First-principles data

| Compound | Space group | Functional | Remark | Calculated E$_g$ [eV] |
|---|---|---|---|---|
| TlDyTe$_4$ | P4/nbm | HSE06 | 4f levels left out | 0.51 |
| IrSBr | R-3 | HSE06 | - | 2.18 |
| titanium trichloride | Immm | r²SCAN+rVV10 | - | 0.71 |
| LiCuTe | P63mc | r²SCAN+rVV10 | - | 1.39 |
| RbNiFeF6 | Imma | r²SCAN+U | - | 2.41 |
| CuSc2Se4 | Fd-3m | r²SCAN+rVV10 | - | 0.00 |
| elpasolite cesium sodium yttrium chloride | - | G0W0 with spin-orbit coupling | - | 8.40 |
| SrZn(CO$_3$)$_2$ | I-42d | r2SCAN | - | 4.80 |